Computed values

compound; symmetry; method; remark; Mg₂HgZnSe₄–Mg₂CdZnSe₄ mixing energy (R3m endmembers as reference) [meV/atom]
Mg₄CdHgZn₂Se₈; Pm; N12; doubtful: it includes the strain energy of another functional's geometry; 0.037